DFT results

Crystal	Symmetry	Case	Method	Remark	E_form [eV]
CaMgIn	No. 139	neutral In vacancy, 30-atom cell, from the pure elements	GGA-PBEsol	-	1.06
CsH	P63/mmc	neutral Cs vacancy, 36-atom cell, Cs-rich	GAM	-	2.32
Y₃AuAl₃Si₂	No. 157	neutral Si vacancy, 27-atom cell, from the pure elements	rMS-RPBEl	doubtful: it includes the strain energy of another functional's geometry	1.78
TaMnCo₂	No. 225	neutral Ta vacancy, 32-atom cell, from the pure elements	GGA-PBEsol	-	3.00
CaY₆Se₈	No. 225	neutral Se vacancy (6-fold site), 60-atom cell, from the pure elements	r2SCAN+SOC	doubtful	4.17
Ta₂WN₃	No. 143	neutral N vacancy, 36-atom cell, from the pure elements	GGA-PBEsol	doubtful	1.63
CdZnSeTe	No. 160	neutral Cd self-interstitial, 28-atom cell, from the pure elements	GGA-PBEsol	-	1.18
Ge₃Bi₂S₆	No. 160	neutral Bi self-interstitial, 33-atom cell, from the pure elements	DFT-LDA	doubtful: it includes the strain energy of another functional's geometry	-0.45